Computed values

hybrid DFT (HSE06) gives the complex formed by an interstitial Na atom and Au on a lattice site (Na$_\text{i}$–Au$_\text{Si}$) in Si (charge -1, spin 1/2, about C1 symmetry, nucleus: Au with 4 Si at 2.33 to 2.50 Å and 1 Na at 2.57 Å, part of the defect, 2.5 Å from the atom with the most spin) (remark: transition-metal guests' couplings missed their lab check; the orbital term is left out, and may be large) a principal component of the ¹⁹⁷Au HFC tensor with the smallest absolute value of 14.1 MHz, a principal component of the ¹⁹⁷Au HFC tensor with the middle absolute value of -35.5 MHz, a principal component of the ¹⁹⁷Au HFC tensor with the largest absolute value of -38.6 MHz and a core-polarisation part of the ¹⁹⁷Au Fermi-contact coupling of -9.84 MHz.